Simulation summary

The (010) facet of BiIn₂IrO₈ (space group Cmmm, no. 65) (6.9 Å thick film) was studied in HSE06 hybrid DFT (remark: not the ground state), where its ionization energy equals 7.5 eV.
Within AM05, the (001) facet of lanthanum titanium trioxide (space group C2/m, no. 12) (11.7 Å thick film) is found to have an ionization energy of 1.5 eV.
A sheet of Cu2ZrS3 (space group P21/m) (1 layer) was studied in HSE06+D3, where its ionization energy equals 6.0 eV.
The (100) facet of tellurium dioxide (space group Ima2, no. 46) (10.4 Å thick film) was studied in r2SCAN meta-GGA (remark: doubtful: the cells may differ in a second way, such as a distortion that only some of them made, so their differences needn't come from the stated change), where its ionization energy equals 7.1 eV.
Within HSE06 hybrid DFT, the (010) facet of Cd₃HgS₃Se (space group Cm, no. 8) (10.4 Å thick film) is found to have an ionization energy of 6.4 eV.
The (100) facet of InLuO₃ (space group Pnma, no. 62) (11.4 Å thick film) was studied in GGA-PBEsol, where its ionization energy equals 5.8 eV.
Within GGA-PBEsol, the (010) facet of BiIn₃S₆ (space group P2₁/m, no. 11) (3.9 Å thick film) is found to have an ionization energy of 6.1 eV.
The (11-20) surface of CdSnAsSb (space group R3m) (4.4 Å film) was studied in HSE06 hybrid DFT, where its ionization energy equals 5.4 eV.
Within DFT-LDA, the (11-20) facet of AsCuSr (space group P6₃/mmc, no. 194) (8.4 Å thick film) is found to have an ionization energy of 3.7 eV.
The (010) facet of GaPRb (space group C2/m, no. 12) (7.9 Å thick film) was studied in HSE06 hybrid DFT, where its ionization energy equals 2.6 eV.
Within HSE06 hybrid DFT, the (110) surface of In3As2Sb (space group Cmc21) (13.0 Å film) is found to have an ionization energy of 5.2 eV.
Within GGA-PBEsol, a freestanding sheet of HSe₂Y is found to have an ionization energy of 5.9 eV.
The (10-10) facet of Ba₂F₆Mg (space group P-3m1, no. 164) (19.9 Å thick film) was studied in optB88-vdW, where its ionization energy equals 6.0 eV.
Within AM05, the (11-20) facet of AlAs₃Ga₃P (space group P3m1, no. 156) (4.0 Å thick film) is found to have an ionization energy of 5.4 eV.
Within GGA-PBEsol, the (100) facet of BrHK₂O (space group P2₁/m, no. 11) (12.6 Å thick film) is found to have an ionization energy of 4.5 eV.
Within WC, a freestanding sheet of I₆Li₂Te is found to have an ionization energy of 6.4 eV.
The (100) surface of GeSi5 (space group Pmn21) (7.7 Å film, hydrogen-capped) was studied in r2SCAN meta-GGA, where its ionization energy equals 4.8 eV.
Within HSE06+D3, a sheet of ZrS2Br2 (space group C2/m) (2 layers) is found to have an ionization energy of 6.8 eV.
The (11-20) facet of Hg₄Se₂Te₃Zn (space group R3m, no. 160) (4.4 Å thick film) was studied in HSE06 hybrid DFT, where its ionization energy equals 5.7 eV.
Within GGA-PBEsol, the (010) facet of Ba₂CI₂N₂ (space group C2/m, no. 12) (7.1 Å thick film) is found to have an ionization energy of 4.8 eV.
The (001) surface of Sr2NF (space group Fd-3m) (10.6 Å film) was studied in vdW-DF2, where its ionization energy equals 3.0 eV.
A thin (100)-oriented layer of Cl₂Fr₄O (about 14 Å thick, orientation given in the ordered crystal's axes, with rubidium in place of the outermost francium) was studied in r2SCAN meta-GGA, where its ionization energy equals 2.1 eV.
The (100) surface of Ba2YO3F (space group P4/nmm) (10.8 Å film) was studied in TM, where its ionization energy equals 3.5 eV.
Within optB86b-vdW, a freestanding sheet of AsS₆Sb₃ (space group P2₁/m, no. 11) (2 ML) is found to have an ionization energy of 5.4 eV.